- Nb3Co2Rh [Cm], at 3 GPa: PBEsol density of states within about 0.4 eV of the Fermi energy 1.058 states/eV per atom
- La2Te2S [R-3m, no. 166]: TASK electron effective mass m* 0.69 m_0
- Sc3CoPt2 [P4/mmm], +1.5% biaxial strain in the (001) plane: PBEsol (remark: doubtful) spin polarization around the Fermi energy -4.84 %, maximum atom-resolved spin moment 0.665 μB
- WCuPb2O6 [C2/m, no. 12]: r2SCAN E_f -1.6 eV/atom
- spinel nickel germanate, +1.5% uniaxial strain along [110]: r2SCAN magnetic moment per atom 0.6 Bohr magnetons per atom
- WV2O8 [P1, no. 1], P1 order with 30% unlike pairs: r2SCAN energy relative to the Cm ordering with 20% unlike pairs 21.50 meV atom⁻¹
- Co2RuNb [Amm2, no. 38]: r2SCAN cell volume per atom 13 Å3/atom
- GaIn2La3 [P-3m1, no. 164], -0.8% biaxial strain in the (11-20) plane: LDA density of states within about 0.2 eV of the Fermi energy 0.591 states/eV per atom